First-principles data

With LAK on r2SCAN geometries, we obtain for an H atom (of a hydroxyl; nearest O at 0.986 and 1.68 Å; its O has Zn at 1.93 Å (which has 4 O), In at 2.27 Å (7 O), Zn at 2.36 Å (5 O)) at interstitial H (charge -1; as a hydroxyl; nearest metals Zn at 2.2 Å, Zn at 2.4 Å, Zn at 2.5 Å, In at 2.7 Å and In at 2.7 Å) in indium zinc oxide (amorphous, 1 In per 2 Zn) (remark: such values missed their lab check, which had only other elements; a learned potential made the glass; metals trap two of the electrons, and in HSE06 such forms are almost never as stable as charge +1; includes a lasting rearrangement of the glass) a ²H NMR quadrupolar coupling parameter C_Q of 0.218 MHz and a quadrupole asymmetry parameter η of 0.03.

With DFT (r2SCAN), we obtain for an H atom (of a hydroxyl; nearest O at 0.992 and 1.71 Å; its O has Ga at 1.94 Å (which has 5 O), In at 2.31 Å (4 O), In at 2.52 Å (6 O)) at interstitial H (charge -1; as a hydroxyl; nearest metals Ga at 2.5 Å, In at 2.7 Å, In at 2.9 Å, In at 2.9 Å and In at 2.9 Å) in amorphous multicomponent oxide with In, Ga and Zn cations in a mole ratio of 10:1:1 (remark: such values missed their lab check, which had only other elements; a learned potential made the glass; metals trap two of the electrons, and in HSE06 such forms are almost never as stable as charge +1) a ²H NMR quadrupolar coupling parameter C_Q of 0.211 MHz and a quadrupole asymmetry parameter η of 0.06.